{"compound": "Ag3SeF8", "space_group": "C222", "method": "DFT-r2SCAN", "electrons per atom (filled shells, Ag 4d)": 9.7, "band centre from the Fermi level (filled shells, Ag 4d) [eV]": -1.87, "electrons per atom (filled shells, Se 4p)": 1.7, "band centre from the Fermi level (filled shells, Se 4p) [eV]": -7.37, "electrons per atom (filled shells, F 2p)": 5.5, "band centre from the Fermi level (filled shells, F 2p) [eV]": -4.36}
{"compound": "Ba4GeO", "space_group": "C2/c", "method": "DFT-r2SCAN", "electrons per atom (filled shells, Ba 5p)": 5.9, "band centre from the Fermi level (filled shells, Ba 5p) [eV]": -14.21, "electrons per atom (filled shells, Ge 4s)": 1.8, "band centre from the Fermi level (filled shells, Ge 4s) [eV]": -7.21, "electrons per atom (filled shells, Ge 4p)": 4.2, "band centre from the Fermi level (filled shells, Ge 4p) [eV]": -0.96}